Simulation summary

compound, space group, system, method, remark, result
Ga₃Ta, I4/mmm, -, DFT (PBEsol), doubtful, "average v_F 3.749 10⁵ m/s; Drude ħω_p (rms average over x, y and z) 2.622 eV; bare c-axis plasma frequency ω_p,c 2.619 eV; ρ × λ parallel to the c axis 32.52 10⁻¹⁶ Ω m²"
NbMo, Pm-3m, -, DFT (PBEsol), doubtful, average v_F 8.655 10⁵ m/s
TiTaSi2, P4/mmm, on the lattice of TiTaAl2, DFT (PBE), doubtful, average v_F 4.115 10⁵ m/s
D022 VAl3, I4/mmm, -, r2SCAN meta-GGA, -, average v_F 2.249 10⁵ m/s
hexagonal close-packed Zn, -, under an applied pressure of 12 GPa, DFT-LDA, doubtful, average v_F 14.12 10⁵ m/s
AgAu, P3m1, -, DFT (PBEsol), doubtful, average v_F 12.83 10⁵ m/s
Al₂CuAu, P3m1, -, DFT (PBEsol), -, average v_F 8.564 10⁵ m/s; arithmetic mean of the Voigt and Reuss shear moduli 25.95 GPa; VRH-averaged elastic modulus E 72.53 GPa; elastic stiffness c11 141.3 GPa; elastic stiffness c12 100.1 GPa; elastic stiffness c13 93.64 GPa
SnIn₂Au, P6̄m2, keeping the AuAg₂Sn lattice, DFT (PBEsol), doubtful, average v_F 11.03 10⁵ m/s
Al₂CuNi, P6̄m2, -, r2SCAN meta-GGA, doubtful, average v_F 5.847 10⁵ m/s
dhcp La, P63/mmc, -, vdW-DF, doubtful, average v_F 2.355 10⁵ m/s
SnAg₂Au, P3m1, -, r2SCAN meta-GGA, doubtful, average v_F 12.32 10⁵ m/s
AlRu₂W, Fm3̄m, -, DFT (PBEsol), -, average v_F 2.443 10⁵ m/s; arithmetic mean of the Voigt and Reuss shear moduli 58.02 GPa; VRH-averaged elastic modulus E 162.8 GPa; elastic stiffness c11 300.7 GPa; elastic stiffness c12 269.4 GPa; elastic stiffness c44 127.8 GPa
PtLi, P6̄m2, -, DFT (PBE), -, "average v_F 8.696 10⁵ m/s; Drude ħω_p (rms average over x, y and z) 6.880 eV; intraband plasma frequency ω_p (E ∥ ab) 8.050 eV; bare c-axis plasma frequency ω_p,c 3.523 eV; ρ_0λ averaged over transport directions 9.634 10⁻¹⁶ Ω m²; resistivity–mean free path product in the basal plane 7.232 10⁻¹⁶ Ω m²"
L12 Al₃Sc, -, -, rev-vdW-DF2, doubtful, average v_F 7.613 10⁵ m/s
hcp Re, P6₃/mmc, under an applied pressure of 10 GPa, r2SCAN meta-GGA, doubtful, average v_F 5.444 10⁵ m/s
CuPd, Pm-3m, on the lattice of BePd, DFT (PBE), -, average v_F 4.086 10⁵ m/s